Computed values

SevenNet-l3i5 (machine-learned potential) predicts that Fe3 Ge1 Na3 O8 in P2/m has a K_0 of 100 GPa.
When Tl (P63/mmc) is measured, the bulk modulus is 36.4 GPa (isothermal). DFT (PBEsol) predicts that Tl (elemental thallium) in P6_3/mmc has a K_0 of 36 GPa.
DFT (PBEsol) predicts that As1 Cu1 S2 in P3m1 has a K_0 of 90 GPa.
PET-OMAD-S (machine-learned potential) predicts that W3NbGeSi7 in I4mm has a K_0 of 198 GPa.
SevenNet-l3i5 (machine-learned potential) gives Al4 N1 P3 in P-43m a K_0 of 105 GPa.
PET-OMat-S (machine-learned potential) gives Al12 Ta1 in Im-3 a K_0 of 83 GPa.
PET-MAD-S 1.6 (machine-learned potential) predicts that Cu2 Hf1 Si4 Y1 in P4mm has a K_0 of 112 GPa.
SevenNet-0 (machine-learned potential) predicts that LuTbCr4 in F-43m has a K_0 of 86 GPa.